Simulation summary

[MACE-MPA-0 (machine-learned potential)] monoclinic Zn2Ge3O8 (space group C2/m): G_H = 39.43 GPa, VRH-averaged elastic modulus E = 108.0 GPa, Hill-averaged Poisson ratio = 0.369, longitudinal sound velocity v_l (polycrystalline) = 5.827 km s⁻¹, polycrystalline transverse sound velocity = 2.656 km s⁻¹, Debye temperature from elastic wave velocities = 402.1 K
[MACE-MPA-0 (machine-learned potential)] orthorhombic Ni2Cu6Ru (space group Immm): G_H = 59.65 GPa, VRH-averaged elastic modulus E = 158.6 GPa, highest zone-center phonon frequency of the computed cell = 219.8 cm-1, mixing enthalpy with respect to I4/mmm RuNi8 and I4/mmm RuCu8 = 30.36 meV atom⁻¹, Hill-averaged Poisson ratio = 0.329, longitudinal sound velocity v_l (polycrystalline) = 5.042 km s⁻¹
[rVV10] trigonal ZnPbTe2 (space group P3m1): G_H = 10.21 GPa, VRH-averaged elastic modulus E = 26.92 GPa, elastic constant C11 = 53.96 GPa, elastic constant C12 = 22.92 GPa, elastic constant C13 = 13.40 GPa, elastic constant C33 = 28.92 GPa
[GGA-PBEsol] trigonal BaSb2O6 (space group P-31m): G_H = 41.57 GPa, VRH-averaged elastic modulus E = 108.6 GPa, elastic constant C11 = 205.1 GPa, elastic constant C12 = 99.25 GPa, elastic constant C13 = 50.88 GPa, elastic constant C33 = 103.2 GPa
[PET-OMAD-S (machine-learned potential)] tetragonal ZnAu2MgBa (space group I-4m2): G_H = 18.00 GPa, VRH-averaged elastic modulus E = 48.84 GPa, elastic constant C11 = 72.85 GPa, elastic constant C12 = 45.22 GPa, elastic constant C13 = 48.37 GPa, elastic constant C33 = 85.11 GPa
[PET-OMat-S (machine-learned potential)] tetragonal NiFeTi4 (space group P4/mmm): G_H = 60.33 GPa, VRH-averaged elastic modulus E = 158.2 GPa, elastic constant C11 = 245.8 GPa, elastic constant C12 = 83.04 GPa, elastic constant C13 = 103.8 GPa, elastic constant C33 = 190.5 GPa
[PET-MAD-S 1.6 (machine-learned potential)] orthorhombic LiNa3Po4Se4S4 (space group C222): G_H = 22.26 GPa, VRH-averaged elastic modulus E = 57.42 GPa, highest zone-center phonon frequency of the computed cell = 252.2 cm-1, mixing enthalpy with respect to I-4m2 NaPoSeS and I-4m2 LiPoSeS = 1.856 meV atom⁻¹, Hill-averaged Poisson ratio = 0.290, longitudinal sound velocity v_l (polycrystalline) = 3.659 km s⁻¹
[MACE-MPA-0 (machine-learned potential)] monoclinic Ca4Zn2N2BiSb (space group Pm): G_H = 18.85 GPa, VRH-averaged elastic modulus E = 50.20 GPa, highest zone-center phonon frequency of the computed cell = 555.2 cm-1, mixing enthalpy with respect to P21/m Ca2ZnNBi and P21/m Ca2ZnNSb = 2.510 meV atom⁻¹, Hill-averaged Poisson ratio = 0.332, longitudinal sound velocity v_l (polycrystalline) = 3.944 km s⁻¹
[PET-OMat-S (machine-learned potential)] orthorhombic AlGa2Ni (space group Cmcm): G_H = 33.83 GPa, VRH-averaged elastic modulus E = 90.86 GPa, Hill-averaged Poisson ratio = 0.343, longitudinal sound velocity v_l (polycrystalline) = 4.751 km s⁻¹, polycrystalline transverse sound velocity = 2.324 km s⁻¹, Debye temperature from elastic wave velocities = 315.7 K
[PET-OMAD-S (machine-learned potential)] tetragonal Pt5Rh3 (space group I4/mmm): G_H = 105.6 GPa, VRH-averaged elastic modulus E = 279.9 GPa, elastic constant C11 = 423.1 GPa, elastic constant C12 = 166.5 GPa, elastic constant C13 = 213.3 GPa, elastic constant C33 = 374.4 GPa
[SevenNet-0 (machine-learned potential)] tetragonal Ga5PAs2Sb2 (space group I-4m2): G_H = 19.32 GPa, VRH-averaged elastic modulus E = 51.31 GPa, elastic constant C11 = 77.82 GPa, elastic constant C12 = 30.18 GPa, elastic constant C13 = 39.72 GPa, elastic constant C33 = 73.69 GPa
[SevenNet-0+D3(BJ) (machine-learned potential)] wolframite-type GaTaO4 (space group P2/c): G_H = 79.32 GPa, VRH-averaged elastic modulus E = 209.4 GPa, Hill-averaged Poisson ratio = 0.320
[PET-OMat-S (machine-learned potential)] Hf5Ru4Co (space group P4/mmm): G_H = 87.25 GPa, VRH-averaged elastic modulus E = 226.0 GPa, elastic constant C11 = 349.5 GPa, elastic constant C12 = 104.9 GPa, elastic constant C13 = 108.2 GPa, elastic constant C33 = 313.2 GPa
[PET-MAD-S 1.6 (machine-learned potential)] hexagonal Zn3RhLa3Ge2 (space group P-62m): G_H = 37.74 GPa, VRH-averaged elastic modulus E = 95.28 GPa, elastic constant C11 = 92.83 GPa, elastic constant C12 = 39.23 GPa, elastic constant C13 = 54.25 GPa, elastic constant C33 = 139.8 GPa
[PET-MAD-S 1.6 (machine-learned potential)] monoclinic Pb7SnIr2 (space group Cm): G_H = 20.38 GPa, VRH-averaged elastic modulus E = 53.37 GPa, highest zone-center phonon frequency of the computed cell = 145.6 cm-1, mixing enthalpy with respect to P4/nbm IrSn4 and P4/nbm IrPb4 = 4.447 meV atom⁻¹, Hill-averaged Poisson ratio = 0.309, longitudinal sound velocity v_l (polycrystalline) = 2.460 km s⁻¹
[r²SCAN] orthorhombic CuCaBaN (space group Cmcm): G_H = 24.82 GPa, VRH-averaged elastic modulus E = 62.46 GPa, Hill-averaged Poisson ratio = 0.259, longitudinal sound velocity v_l (polycrystalline) = 4.108 km s⁻¹, polycrystalline transverse sound velocity = 2.345 km s⁻¹, Debye temperature from elastic wave velocities = 271.0 K